Simulation summary

| Crystal | Case | Functional | Remark | Result |
|---|---|---|---|---|
| methylated amorphous SiO2 (a model of SiOCH), with 2.8 Si-CH3 and 1.4 OH per nm² | reaction O-[C3H9Si]* + RuCp2 → O-Ru(C5H5)* + [C3H9Si]C5H5 (RuCp2 = bis(cyclopentadienyl)ruthenium) at a full inhibitor layer of (dimethylamino)trimethylsilane (bound by SiMe3(NMe2) + H* → SiC3H9* + C2H7N; 0.7 per nm²), 1.45 nm² cell | rev-vdW-DF2//r2SCAN+rVV10 | not checked against measurements; a higher saddle may lie on the way; from a constrained structure, not a true saddle; one patch of a glass that a learned potential made; the slab may have a lower form | transition-state energy (relative to the separated reactants) 2.97 eV; activation barrier (from the adsorbed state) 3.52 eV |
| bare W(110) | reaction HfCp(NMe2)3 → Hf(C5H5)(NMe2)2* + NMe2* (HfCp(NMe2)3 = (cyclopentadienyl)tris(dimethylamido)hafnium) at a full inhibitor layer of 1,3-dimethylimidazol-2-ylidene (bound by IMe → C5H7N2* + ½ H2; 3.4 per nm²), 1.48 nm² cell | optB88-vdW//r2SCAN+rVV10 | not checked against measurements; from a constrained structure, not a true saddle; the inhibitors move aside, over an unknown barrier | transition-state energy (relative to the separated reactants) 4.79 eV; activation barrier (from the adsorbed state) 5.80 eV; shift of the transition-state energy by the inhibitor (inhibited less uninhibited surface, each at its best site) 7.03 eV |
| Ru (0001), bare | reaction RuO4 → RuO3* + O* at a full inhibitor layer of 2,2,6,6-tetramethyl-3,5-heptanedione (enol) (bound by Hthd → C11H19O2* + ½ H2; 1.9 per nm²), supercell area of 1.57 nm² | rev-vdW-DF2//r2SCAN+rVV10 | not checked against measurements; from a constrained structure, not a true saddle; the inhibitors move aside, over an unknown barrier; the top may be a constrained point on the way into the layer | transition-state energy (relative to the separated reactants) -0.59 eV; shift of the transition-state energy by the inhibitor (inhibited less uninhibited surface, each at its best site) 3.95 eV |
| amorphous Al2O3 film surface with an areal OH density of 7.2/nm² | reaction O-H* + B2H6 → O-B2H5* + H2, supercell area of 1.11 nm² | r2SCAN+rVV10 | this method missed its lab check on barriers; a higher saddle may lie on the way; one patch of a glass that a learned potential made; other bonds change too; the slab has a lower form | transition-state energy (relative to the separated reactants) 0.29 eV |
| glassy GeS2 | reaction Ge-S + H2O → Ge-OH + H-S of one molecule with one Ge-S bond, breaking one 2.15 Å bond, chosen for its low saddle-point energy, between an attacked Ge with 3 S ligands and a leaving S linking 2 Ge at an angle of 105° | rev-vdW-DF2 on r2SCAN+rVV10 geometries | barely checked against measurements; a learned potential made the glass; probably about 0.2 eV too low, to judge by coupled cluster on molecules; the attacked bond doesn't fully break | transition-state energy (relative to the free gas and the empty glass) -0.17 eV; activation barrier (from the molecule's lowest state beside the bond) 1.04 eV |
| amorphous HfO2 film surface with an areal OH density of 6.7/nm² | reaction HfCl4 → HfCl3* + Cl* at a full inhibitor layer of ethanethiol (bound by EtSH + OH* → C2H5S* + H2O; 3.3 per nm²), supercell area of 1.19 nm² | rev-vdW-DF2//r2SCAN+rVV10 | not checked against measurements; one patch of a glass that a learned potential made; the top may be a constrained point on the way into the layer | transition-state energy (relative to the separated reactants) -0.06 eV; shift of the transition-state energy by the inhibitor (inhibited less uninhibited surface, each at its best site) 1.70 eV |
| sp²-bonded amorphous BN | reaction B-N + NH3 → B-NH2 + H-N of one molecule with one B-N bond, single site chosen for a low-energy TS and product: bond length 1.51 Å, B under attack bound to 3 N, departing N bound to 3 B with angles of 105° and 135° to that bond | r2SCAN on r2SCAN+rVV10 geometries | barely checked against measurements; the glass is a bond-switching model; probably about 0.2 eV too low, to judge by coupled cluster on molecules; the highest of 2 saddles | transition-state energy (relative to the free gas and the empty glass) -0.34 eV |
| Mo (110), bare | reaction Mo(NMe2)4 → Mo(NMe2)3* + NMe2* (Mo(NMe2)4 = tetrakis(dimethylamido)molybdenum) at a full inhibitor layer of bis(dimethylamino)dimethylsilane (bound by SiMe2(NMe2)2 → SiC6H17N2* + ½ H2; 2.0 per nm²), supercell area of 1.54 nm² | r2SCAN+rVV10 | not checked against measurements; an unconfirmed saddle; its electronic state is in doubt; the inhibitors move aside, over an unknown barrier | transition-state energy (relative to the separated reactants) 1.45 eV; activation barrier (from the adsorbed state) 2.00 eV; shift of the transition-state energy by the inhibitor (inhibited less uninhibited surface, each at its best site) 5.72 eV |
| clean TiN (100) facet | reaction Ru(tmm)(CO)3 → Ru(tmm)(CO)2* + CO* (Ru(tmm)(CO)3 = tricarbonyl(trimethylenemethane)ruthenium) at a full inhibitor layer of 1,2,4-triazole (bound by triazole → C2H2N3* + ½ H2; 5.6 per nm²), less one molecule per cell,, supercell area of 1.78 nm² | r2SCAN+rVV10 | not checked against measurements; a higher saddle may lie on the way; an unconfirmed saddle; its electronic state is in doubt | transition-state energy (relative to the separated reactants) 1.01 eV; activation barrier (from the adsorbed state) 1.98 eV; shift of the transition-state energy by the inhibitor (inhibited less uninhibited surface, each at its best site) 1.78 eV |
| amorphous Si3N4 with 4.3 NH2 and 4.3 NH per nm² | reaction N-H* + TiCl4 → N-TiCl3* + HCl at a full inhibitor layer of acetic acid (bound by AcOH + NH2* → C2H3O2* + NH3; 4.3 per nm²), 1.16 nm² cell | r2SCAN+rVV10 | not checked against measurements; its edge-sharing tetrahedra may be unusually reactive; one patch of a glass that a learned potential made; the slab has a lower form | transition-state energy (relative to the separated reactants) 0.24 eV; activation barrier (from the adsorbed state) 1.33 eV; reaction energy (from the separated reactants to the adsorbed products) -0.14 eV; reaction energy (from the separated reactants to the separated products) 0.04 eV |
| amorphous organosilicate dielectric (SiCOH) averaging 0.33 methyl groups per silicon atom (simulated as Si30C10O55H30) | reaction Si-CH3 + H2O → Si-OH + CH4 of one molecule with one Si-CH3 bond, attack on Si bonded to 3 O and 1 C, cleaving one 1.83 Å bond to C that carries 3 H and 1 Si, at 110°, 111° and 112° to that bond, site chosen for low TS energy | PBE0-D3(BJ) on r2SCAN+rVV10 geometries | barely checked against measurements; the glass is a bond-switching model; probably about 0.2 eV too low, to judge by coupled cluster on molecules | transition-state energy (relative to the free gas and the empty glass) 1.56 eV; activation barrier (from the molecule's lowest state beside the bond) 1.46 eV |
| Cu (111), bare | reaction Zr(NMe2)4 → Zr(NMe2)3* + NMe2* (Zr(NMe2)4 = tetrakis(dimethylamido)zirconium) at a full inhibitor layer of butanethiol (bound by BuSH → C4H9S* + ½ H2; 6.1 per nm²), less one molecule per cell,, supercell area of 1.48 nm² | r2SCAN+rVV10 | not checked against measurements; a higher saddle may lie on the way; a surface atom is drawn up, over an unknown barrier; an unconfirmed saddle | transition-state energy (relative to the separated reactants) 3.07 eV; activation barrier (from the adsorbed state) 3.76 eV; shift of the transition-state energy by the inhibitor (inhibited less uninhibited surface, each at its best site) 4.57 eV |
| OH-covered Cu2O(100) (5.6 bridging OH per nm²), a model for native Cu oxide | reaction HfCl4 → HfCl3* + Cl* at a full inhibitor layer of butylphosphonic acid (bound by BuPO3H2 + OH* → PC4H10O3* + H2O; 5.6 per nm²), supercell area of 1.43 nm² | optB88-vdW//r2SCAN+rVV10 | not checked against measurements; a surface atom is drawn up, over an unknown barrier; from a constrained structure, not a true saddle | transition-state energy (relative to the separated reactants) 5.76 eV; activation barrier (from the adsorbed state) 6.18 eV; shift of the transition-state energy by the inhibitor (inhibited less uninhibited surface, each at its best site) 6.74 eV |
| amorphous TiO2 with 4.1 OH per nm² | reaction O-[C3H9Si]* + Ru(EtCp)2 → O-Ru(EtCp)* + [C3H9Si]EtCp (Ru(EtCp)2 = bis(ethylcyclopentadienyl)ruthenium) at a full inhibitor layer of (dimethylamino)trimethylsilane (bound by SiMe3(NMe2) + H* → SiC3H9* + C2H7N; 3.4 per nm²), 1.46 nm² cell | r2SCAN+rVV10 | not checked against measurements; a higher saddle may lie on the way; one patch of a glass that a learned potential made | transition-state energy (relative to the separated reactants) 3.33 eV; activation barrier (from the adsorbed state) 4.07 eV |
| a-MoO3 with 4.1 OH/nm² (Mo native oxide model) | reaction Ru(dmpd)2 → C14H21Ru* + H* (by C-H scission; Ru(dmpd)2 = bis(2,4-dimethylpentadienyl)ruthenium), supercell area of 1.46 nm² | rev-vdW-DF2//r2SCAN+rVV10 | r2SCAN+rVV10 missed its lab check on barriers; from a constrained structure, not a true saddle; its electronic state is in doubt; one patch of a glass that a learned potential made | transition-state energy (relative to the separated reactants) 0.29 eV |
| bare C54-TiSi2(001) | reaction Hf(NMe2)4 → C8H23HfN4* + H* (by C-H scission; Hf(NMe2)4 = tetrakis(dimethylamido)hafnium) at a full inhibitor layer of pyridine (bound by pyridine → C5H4N* + H*; 3.8 per nm²), less one molecule per cell,, 1.57 nm² cell | r2SCAN+rVV10 | not checked against measurements; from a constrained structure, not a true saddle; its electronic state is in doubt; the slab has a lower form | transition-state energy (relative to the separated reactants) 0.85 eV; activation barrier (from the adsorbed state) 1.80 eV; shift of the transition-state energy by the inhibitor (inhibited less uninhibited surface, each at its best site) 3.31 eV |
| porous organosilicate glass (SiCOH) with two methyl groups to three Si (modelled as Si27C18O45H54) | reaction Si-O + H2O → Si-OH + H-O of one molecule with one Si-O bond, lowest found in a search over such bonds | PBE0-D3(BJ) on r2SCAN+rVV10 geometries | barely checked against measurements; the glass is a bond-switching model; probably about 0.2 eV too low, to judge by coupled cluster on molecules | transition-state energy (relative to the free gas and the empty glass) 1.05 eV |
| a-SiBCN (8 at.% H, Si28B24N54C8H10 supercell) | reaction B-C + H2O → B-OH + H-C of one molecule with one B-C bond, minimum over the sampled bonds of this type | r2SCAN on r2SCAN+rVV10 geometries | barely checked against measurements; the glass is a bond-switching model; this glass's gap and easiest reactions may be those of defects; probably about 0.2 eV too low, to judge by coupled cluster on molecules; the molecule may have easier ways to react | transition-state energy (relative to the free gas and the empty glass) 0.13 eV |
| amorphous Ta2O5 with 4.7 OH per nm² | reaction O-H* + MoCl5 → O-MoCl4* + HCl at a full inhibitor layer of (dimethylamino)trimethylsilane (bound by SiMe3(NMe2) + H* → SiC3H9* + C2H7N; 3.9 per nm²), 1.27 nm² cell | HSE06-D3(BJ)//r2SCAN+rVV10 | not checked against measurements; a surface atom is drawn up, over an unknown barrier; from a constrained structure, not a true saddle; one patch of a glass that a learned potential made; the slab has a lower form | transition-state energy (relative to the separated reactants) 3.59 eV; activation barrier (from the adsorbed state) 4.24 eV; shift of the transition-state energy by the inhibitor (inhibited less uninhibited surface, each at its best site) 6.04 eV |
| SiO2 (amorphous, Si:OH = 6:1, model formula Si36O75H6) | reaction Si-OH + NH3 → Si-NH2 + H2O of one molecule with one Si-OH bond, local geometry of one 1.61 Å bond selected for an energetically low transition state: target Si linked to 4 O, outgoing O to 1 H and 1 Si at 125° relative to the reacting bond | r2SCAN+rVV10 | barely checked against measurements; the glass is a bond-switching model; probably about 0.2 eV too low, to judge by coupled cluster on molecules | transition-state energy (relative to the free gas and the empty glass) 0.90 eV |
| wurtzite CoO(0001) with 5.7 bridging OH per nm² (a model of cobalt's native oxide) | reaction MoO2Cl2 → MoO2Cl* + Cl* at a full inhibitor layer of acetic acid (bound by AcOH + OH* → C2H3O2* + H2O; 5.7 per nm²), 1.40 nm² cell | HSE06-D3(BJ)//r2SCAN+rVV10 | not checked against measurements; from a constrained structure, not a true saddle | transition-state energy (relative to the separated reactants) 0.81 eV; shift of the transition-state energy by the inhibitor (inhibited less uninhibited surface, each at its best site) 3.38 eV |
| hydrogenated amorphous silicon carbonitride (a-SiCN:H, 39 at.% H, Si36N22C28H54 cell) | reaction Si-CH3 + H2 → Si-H + CH4 of one molecule with one Si-CH3 bond, typical-bond average, N = 3 | PBE0-D3(BJ) on r2SCAN+rVV10 geometries | barely checked against measurements; the glass is a bond-switching model; probably about 0.2 eV too low, to judge by coupled cluster on molecules | transition-state energy (relative to the free gas and the empty glass) 2.80 eV; activation barrier (from the molecule's lowest state beside the bond) 2.94 eV |